W diffusion along the Σ9 (221)[1-10] symmetric tilt grain boundary in bcc Mo | DFT-PBEsol (remark: the same calculation in r2SCAN missed its lab check) | migration barrier of the pair of substitutional W and a vacancy on Mo sites (along [1-10]) 1.64 eV | migration barrier of the pair of substitutional W and a vacancy on Mo sites (along [11-4]) 2.22 eV | migration barrier of the W interstitial or interstitialcy (along [1-10]) 0.95 eV | migration barrier of the W interstitial or interstitialcy (along [11-4]) 2.59 eV